{"formula": "a bilayer of PtSSe (Se-Pt-S from the bottom) on H-MoTe2 in AbA AcB stacking", "case": "sites lettered from the bottom, anions in capitals, strained to a common lattice", "xc": "rev-vdW-DF2", "remark": "not checked against measurements; sensitive to the choice of valence shells", "E − E(AbA BaC) [meV per unit cell]": 87.03, "interlayer gap Δz between the interfacial atomic planes [angstrom]": 3.923}